Simulation summary

Compound & Space group & Functional & Result \\
\hline
trigonal O$_{6}$PtSrU & P$\bar{3}$1c & r2SCAN & in-plane electron effective mass m*$_{ab}$ 36 m_e \\
monoclinic Cs$_{3}$F$_{7}$Y & Cm & r2SCAN & electron effective mass along a direction 20° from [100] 5.6 m_e; effective electron mass in the b direction 6.1 m_e; effective mass of electrons at an angle of 20° to the normal of the ab plane 13 m_e \\